DFT results

LaAg8Zn4 (I4/mmm)
functional: EV93
electronic DOS in a window of about ±0.4 eV centered on the Fermi energy: 0.410 states/eV per atom

Ba2CuO3 (Immm), point defect P(O) (next to 1 Cu), substitution level 1/15
functional: DFT (PBEsol)
electronic DOS in a window of about ±0.4 eV centered on the Fermi energy: 0.229 states/eV per atom

TiW7 (P-4m2)
functional: HSE12s
electronic DOS in a window of about ±0.4 eV centered on the Fermi energy: 0.544 states/eV per atom

Ca3Au2Ga7 (C2/m)
functional: r2SCAN meta-GGA
electronic DOS in a window of about ±0.4 eV centered on the Fermi energy: 0.332 states/eV per atom

Ba3Sr2Sb3 (P63/mcm)
functional: r2SCAN meta-GGA
electronic DOS in a window of about ±0.4 eV centered on the Fermi energy: 0.368 states/eV per atom

La8Ge5Sn (I-4), neutral Sn-on-Ge antisite (site 1 of 2), 28-atom cell
functional: HSE06 hybrid DFT
electronic DOS in a window of about ±0.4 eV centered on the Fermi energy: 0.313 states/eV per atom

Mg3Rh3Ge (R-3m), point defect Zn(Mg), substitution level 1/12
functional: r2SCAN meta-GGA
electronic DOS in a window of about ±0.4 eV centered on the Fermi energy: 0.203 states/eV per atom

Ca3InO (Pm-3m), point defect Na(Ca), 4.17% Na-doped
functional: HSE06 hybrid DFT
electronic DOS in a window of about ±0.4 eV centered on the Fermi energy: 0.412 states/eV per atom

ZrTiSe3Te (Pm), neutral Te-on-Se antisite (site 4 of 6), 24-atom cell
functional: r2SCAN+D3(BJ)
electronic DOS in a window of about ±0.4 eV centered on the Fermi energy: 0.289 states/eV per atom

ordered W0.5Mo0.5Rh (I4/mmm), neutral point defect v(Rh), periodic cell with 32 atoms
functional: DFT (PBEsol)
electronic DOS in a window of about ±0.4 eV centered on the Fermi energy: 0.679 states/eV per atom

TaVW4 (P4/mmm)
functional: DFT (PBEsol)
electronic DOS in a window of about ±0.4 eV centered on the Fermi energy: 0.479 states/eV per atom

Ni3Fe (P63/mmc)
functional: HSE12
electronic DOS in a window of about ±0.4 eV centered on the Fermi energy: 0.257 states/eV per atom
spin polarisation near the Fermi level: -31.84 %
maximum local spin moment: 3.521 Bohr magnetons
measured: Ni3Fe (Cu3Au type (L1_2), Pm-3m): ordered moment = 2.97 μB (for Fe, 298 K, neutron diffraction and magnetization)

BaSrOsRhO6 (R3)
functional: r2SCAN meta-GGA
electronic DOS in a window of about ±0.4 eV centered on the Fermi energy: 0.132 states/eV per atom
spin polarisation near the Fermi level: 37.18 %
maximum local spin moment: 1.894 Bohr magnetons
alloy formation enthalpy from the R-3 parent compounds Sr2OsRhO6 and Ba2OsRhO6: 10.54 meV per atom

Ba2Sb2AsP3 (P1)
functional: r2SCAN meta-GGA
electronic DOS in a window of about ±0.4 eV centered on the Fermi energy: 0.070 states/eV per atom
alloy formation enthalpy from the C2/m parent compounds BaSbAs2 and BaSbP2: 6.310 meV per atom

A15 elemental chromium, point defect Al(Cr) (12-fold site), substitution level 1/32
functional: mBEEF
electronic DOS in a window of about ±0.4 eV centered on the Fermi energy: 0.773 states/eV per atom

Ga2Al (P4/mmm)
functional: r2SCAN meta-GGA
electronic DOS in a window of about ±0.4 eV centered on the Fermi energy: 0.357 states/eV per atom